Computed values

Compound & Space group & System & Functional & E_sol(W) [eV] & Heat of solution of tungsten at its solubility limit [eV] & V(cell with one W solute) − V(pristine cell) [Å3] \\
\hline
Co6GeB2 & Immm & dilute-limit W incorporation & DFT (r2SCAN) & 0.39 & 0.93 & 6.3 \\
ordered TiGe0.5Si1.5 & C222_1 & dilute-limit W incorporation & DFT (r2SCAN) & -0.76 & 0.08 & -3.3 \\
Zr3AlC & Cmcm & dilute-limit W incorporation & DFT (r2SCAN) & 1.13 & 1.32 & -2.6 \\
Ta4SiC2 & Cmcm & dilute W solute & DFT (r2SCAN) & 0.19 & 0.68 & -2.3 \\